Calculated properties

When trigonal Ba₃MnBi₂O₉ (space group P3̄m1) is calculated with DFT-HSE06, the magnetization M is 0.22 Bohr magnetons per atom.